{"formula": "Ge2Sb2Te3S2", "sg": "Cm", "xc": "mBJ", "calculated energy gap [eV]": 0.00}
{"formula": "VCaRbI2Cl4", "sg": "C2", "case": "ferromagnetic order", "xc": "DFT-r2SCAN", "calculated energy gap [eV]": 0.84}